Computed values

Zn2GeSiN4 in I-42m, -1% uniaxial strain along [001] / DFT-HSE06 / calculated electronic band gap 3.3 eV
ZnS in P63mc / mTASK / calculated electronic band gap 4.1 eV [measured: ZnS (β, F-43m): band gap 3.6 eV (0 K)]
Cu1 Sn1 Ta1 in P63/mmc, #194 / HISS / calculated electronic band gap 0.0 eV
Hf1 Mg1 Pt1 Ru1 in F-43m, #216 / DFT-r2SCAN / calculated electronic band gap 0.0 eV